rev-vdW-DF2 predicts that the reaction SiH2Br2* → SiH2Br* + Br* on Si-terminated ZrSi2(021) (axes c < a < b) (remark: the saddle is mainly another motion than the bond's breaking) has a r(Br···Si) of the scissile bond in the transition structure of 2.29 Å, a TS imaginary mode frequency with a frozen slab (absolute value) of 31 1/cm, a net Bader charge on the adsorbate in the activated complex of -0.23 e and an E<sub>ZPE</sub>(TS) − E<sub>ZPE</sub>(IS) of -0.04 eV.

rev-vdW-DF2 predicts that the splitting of surface-bound SiH<sub>2</sub>Br<sub>2</sub> into surface-bound SiH<sub>2</sub>Br and one bromine adatom on the molybdenum/silicon-terminated (110) face of tetragonal MoSi<sub>2</sub> (remark: it probably has a faster way to split; the saddle is mainly another motion than the bond's breaking) has a r(Br···Si) of the scissile bond in the transition structure of 3.57 Å, a TS imaginary mode frequency with a frozen slab (absolute value) of 26 1/cm, a net Bader charge on the adsorbate in the activated complex of -0.83 e and an E<sub>ZPE</sub>(TS) − E<sub>ZPE</sub>(IS) of 0.02 eV.